Calculated properties

| Crystal | Symmetry | Case | Theory | Remark | Calculated smallest valence-to-conduction band gap at the same k-point [eV] | experiment |
|---|---|---|---|---|---|---|
| γ-CuI | F-43m | - | PBE+D3(BJ) | - | 1.220 | band gap = 3.1 eV (approximate value) |
| NaZnHBr2 | #47 | 15 GPa | HSE06@PBE | - | 3.458 | - |
| RbAu3AsI | #156 | - | PBEsol | - | 0.640 | - |
| SnSi2O6 | #21 | biaxial ε∥ = +1.6%, (001) plane | LDA | - | 3.162 | - |
| In3GaN4 | #6 | uniaxially strained by +1% along [010] | r²SCAN | - | 0.371 | - |
| TiF2Cl2 | Cmmm | +1% biaxial strain in the (010) plane, other dimensions held | PBE0 | - | 3.437 | - |
| Ga2Sb4Te9 | - | ultrathin sheet | HSEsol | doubtful: the step to a band edge, which was taken from another method's bands, may not hold here | 0.511 | - |
| GeSiN2O | P21 | +1.5% biaxial strain in the (100) plane, other dimensions held | HSE06@PBE | - | 4.874 | - |
| MoSSe | #186 | biaxial ε∥ = +2.4%, (0001) plane | GFN1-xTB (tight binding) | doubtful: it relaxed to a cell whose proportions differ from the given one's by over 8% | 1.045 | - |
| 4H-carborundum | #186 | biaxial ε∥ = +0.8%, (11-20) plane | HSE06 | - | 4.341 | unstrained SiC (cubic, F-43m): smallest direct gap = 6.0 eV (300 K) |
| zinc-blende CdTe | F-43m | -4.5% uniaxial strain along [111] | GW (G0W0 from LDA) | doubtful: a single step from semilocal orbitals may not be sound here | 0.787 | unstrained CdTe (F-43m): band gap = 1.5 eV (bulk) |
| Sn2Ge2SeS2Te | #6 | uniaxially strained by +1.6% along [001] | GW (G0W0 from PBE) | - | 0.874 | - |